Crystal & Symmetry & Case & Method & Remark & Substitution energy [eV] \\
\hline
monoclinic ZrTiCu$_{2}$ & Cm & cobalt dopant on a copper site (site 1 of 3), 1 in every 12 substituted & PET-OMat-S (machine-learned potential) & - & -0.43 \\
HfZrO4 & P-4m2 & Ti substituting for Zr, 1 in 4 & RPBE & doubtful: it includes the strain energy of another functional's geometry & 1.41 \\
hexagonal KHgSb & P$\bar{6}$m2 & indium dopant on a mercury site, 1 in every 8 substituted & r²SCAN & doubtful: it includes the strain energy of another functional's geometry & 0.48 \\
TaNbP2 & Imm2 & Ge substituting for P (next to 4 Nb and 2 Ta), 1 in 18 & r²SCAN & - & 1.85 \\
tetragonal zinc gallate & I4$_{1}$/amd & antimony dopant on a zinc site, 1 in every 4 substituted & PBEsol & doubtful & 3.97 \\
TiSiO4 & Cmmm & Ag substituting for Si, 1 in 4 & SevenNet-0 (machine-learned potential) & - & 9.89 \\
cubic CaMg$_{3}$ & Fm$\bar{3}$m & cadmium dopant on a magnesium site (next to 8 Mg), 1 in every 24 substituted & PET-OMAD-S (machine-learned potential) & - & -0.27 \\
hexagonal ZrNbN$_{2}$ & P$\bar{6}$m2 & oxygen dopant on a nitrogen site, 1 in every 18 substituted & PBE & - & -1.29 \\
tetragonal SiGe & I$\bar{4}$m2 & phosphorus dopant on a silicon site (next to 2 Ge and 2 Si), 1 in every 15 substituted & PET-OMat-S (machine-learned potential) & - & 0.15 \\
monoclinic Sn$_{2}$Si$_{3}$Ge$_{5}$ & Cm & antimony dopant on a tin site (site 2 of 2), 1 in every 6 substituted & PBE & - & 0.47 \\
gallium phosphide & - & antimony dopant on a phosphorus site, 1 in every 27 substituted & r2SCAN+rVV10 & - & 1.21 \\
C54 TiSi2 & Fddd & W substituting for Ti, 1 in 12 & PBEsol & - & 0.58 \\